Calculated properties

monoclinic LuHfTi₂N₄ (#10); r2SCAN; formation energy from the elements: -1.96 eV/atom
Ni9AuBi2 (P4/mmm); r2SCAN; formation energy from the elements: 0.17 eV/atom
monoclinic Ba₂WAgO₆ (#12); BEEF-vdW (remark: doubtful: it includes the strain energy of another functional's geometry); formation energy from the elements: -2.20 eV/atom
cubic Ag₂HfSeO₆ (#225); PET-OMat-S+D3(BJ) (machine-learned potential); bulk modulus B_0: 182 GPa